First-principles data

formula  system  functional  remark  grafting energy per molecule from the vapour onto the ungrafted surface (favourable when negative) [eV]  area-normalised energy of reaction between the uncoated substrate and the vapour (negative when exothermic) [eV/nm²]  WF of the uncoated surface [eV]
bare Cu(100)  ordered monolayer of the carboxylic acid C9H18O2 (R-COOH → RCOO* + ½ H2, R = octyl), 3.94 molecules per nm², 1 per cell  rev-vdW-DF2  not checked against measurements  -1.52  -6.0  4.82